Calculated properties

Rh3Zn2Sb (P-3m1, No. 164), [11-20] axis strained uniaxially by +2% by DFT (r2SCAN) → lattice parameter along the a axis 4.337 Å, cell length c 5.306 Å, theoretical density 10.63 g/cm3, average distance from each atom to its closest neighbor 2.584 Å, shortest Sb–neighbor distance in the first coordination shell 2.635 Å, distance from antimony to the furthest atom in its first coordination sphere 2.668 Å
W2RuPt (P4/mmm, No. 123) by DFT (r2SCAN) → formation energy -0.16 eV/atom
Sr4SnSi2GeO12 (P1, No. 1) by HLE16 → ⟨ε_∞⟩ 2.674, orientationally averaged refractive index in the long-wavelength limit 1.635
P3S3O2 (I4/mmm, No. 139) by rVV10 → atomic volume 15.2 Å³ per atom
Hg3Bi2I2 (P-1, No. 2) by DFT (LDA) → atomic volume 32.8 Å³ per atom
GaSb6P2As5 (R3m, No. 160) by hybrid DFT (HSE06) → computed energy gap 0.00 eV
RbTl2NbSe4 (I-42m, No. 121) by hybrid DFT (HSE06) (remark: without LO-TO splitting) → top zone-centre optical mode 317 cm-1
Ti2NbSn (Cmcm) by DFT (PBEsol) → formation energy -0.38 eV/atom
Hf2MoN (Immm, No. 71) by TM → computed energy gap 0.00 eV
SrCuAs (P-6m2) by DFT (LDA) → density of states within about 0.4 eV of the Fermi energy 0.240 states/eV per atom
Ga2BP3 (Imm2, No. 44), in the Al2BP3 lattice by optB88-vdW → computed E_g (direct) 1.245 eV
Ag2HgGeTe2S2 (C2, No. 5) by DFT (r2SCAN) → frequency of the highest optical mode at Γ in the computed cell 355.6 cm-1, E_mix (ref. Ag2HgGeS4 and Ag2HgGeTe4, both I-42m) 10.75 meV per atom
LiRhSSe (R3m) by DFT (PBEsol) → hole conductivity effective mass (directional harmonic mean) 1.426 mₑ
Mg2Y (P6/mmm, No. 191) by HISS (remark: without LO-TO splitting) → top zone-centre optical mode 251 cm-1
L12 PdCu3, under 1.5 GPa by MEAM (force field) → lowest ω_opt(Γ) (< 0 if imaginary) 127.6 cm-1
HfTaSi (Ima2, No. 46) by PET-OMat-S (machine-learned potential) → atomic volume 17.3 Å³ per atom
BaCN2 (R-3m, No. 166) by hybrid DFT (HSE06) → computed E_g (direct) 5.090 eV
In2GaPBi2 (P3m1, No. 156) by r2SCAN+D3(BJ)-ATM → atomic volume 31.5 Å³ per atom
CsBiS2 (R3m, No. 160) by DFT (PBEsol) → static dielectric constant κ 36.5
Hf2CuRh (P4/mmm, No. 123) by DFT (r2SCAN) → lowest ω_opt(Γ) (< 0 if imaginary) 78.67 cm-1
GaScIn2N4 (Cm), +2% biaxial strain in the (100) plane, other dimensions held by DFT (r2SCAN) (remark: without LO-TO splitting) → top zone-centre optical mode 590 cm-1
Zn3S2Se (R3m, No. 160) by hybrid DFT (HSE06) → computed E_g (direct) 2.633 eV
cubic BaCl2 (Fm-3m, No. 225) by DFT (r2SCAN) → isotropic average of the lattice thermal conductivity tensor at room temperature 3.215 W/m·K, average κ_L at room temperature (isotopically pure) 3.251 W/m·K
Sn3TeSe5 (R3, No. 146) by DFT (LDA) → Hill shear modulus 17.66 GPa, Young's modulus (Voigt–Reuss–Hill average) 45.51 GPa, frequency of the highest optical mode at Γ in the computed cell 232.1 cm-1, E_mix (ref. SnSe2 and SnTe2, both P-3m1) 16.12 meV per atom, Poisson's ratio (Hill) 0.289
In2CuO4 (I4/mmm, No. 139) by DFT (r2SCAN) → density of states within about 0.2 eV of the Fermi energy 0.195 states/eV per atom
CaCu2 (Imma) by DFT (r2SCAN) → density of states within about 0.2 eV of the Fermi energy 0.369 states/eV per atom, intraband plasma frequency ω_p (isotropic average) 5.073 eV, orientation-averaged ρλ product 13.82 10⁻¹⁶ Ω m²
GaBrI2 (Cm, No. 8) by rVV10 (remark: without LO-TO splitting) → top zone-centre optical mode 273 cm-1
Zr2BTe (P63/mmc, No. 194) by DFT (PBEsol) → resistivity ρ at 300 K 35.1 micro-ohm cm
CoRh2Pt (I-4m2, No. 119), in the RuRh2Pt lattice by SevenNet-0 (machine-learned potential) (remark: without LO-TO splitting) → top zone-centre optical mode 142 cm-1
TaZrSi4 (Cm, No. 8) by DFT (PBEsol) → formation energy -0.16 eV/atom
MgScCuPt (P4mm, No. 99) by PET-MAD-S 1.6 (machine-learned potential) → formation energy -0.67 eV/atom
Zr2In2N (R-3m, No. 166) by DFT (PBEsol) → formation energy -0.95 eV/atom